## H⁺ release on reaction of aqueous [GeF(OH)4]⁻ with H2O to form [GeF(OH)5]²⁻
ωB97M-V/SMD//B3LYP-D4 with no outer waters and a literature proton hydration energy results
remark: this method missed its lab check; the method's mean absolute error on like measurements is 4.1 log units
acid dissociation constant (pKa) at 25 °C: 17.7
standard reaction Gibbs energy at 25 °C: 101.1 kJ/mol

## formation of neutral [Ba(HO2)(OH)(H2O)6] plus H2O and H⁺ from the [Ba(HO2)(H2O)8]⁺ cation in water, ligand, in any protonation state: peroxide
ωB97M-V/SMD//B3LYP-D4 with no outer waters and a literature proton hydration energy results
remark: this method missed its lab check; the method's mean absolute error on like measurements is 4.1 log units
acid dissociation constant (pKa) at 25 °C: 14.9
standard reaction Gibbs energy at 25 °C: 84.8 kJ/mol

## the aqueous equilibrium [Zn(HO2)(H2O)5]⁺ ⇌ [Zn(HO2)(OH)(H2O)3] + H2O + H⁺, ligand, in any protonation state: peroxide
DLPNO-CCSD(T)/CBS//B3LYP-D4 plus ωB97M-V/SMD solvation with no outer waters and a literature proton hydration energy results
remark: the same calculation in ωB97M-V/SMD missed its lab check; the method's mean absolute error on like measurements is 4.4 log units
acid dissociation constant (pKa) at 25 °C: 7.8

## loss of H⁺ from the neutral complex [Cu(SO4)(H2O)5] to give [Cu(SO4)(OH)(H2O)4]⁻ in water, ligand, in any protonation state: sulfate
ωB97M-V/SMD//B3LYP-D4 with 12 explicit outer waters results
remark: this method missed its lab check; the method's mean absolute error on like measurements is 1.6 log units
acid dissociation constant (pKa) at 25 °C: 6.7
standard reaction Gibbs energy at 25 °C: 38.4 kJ/mol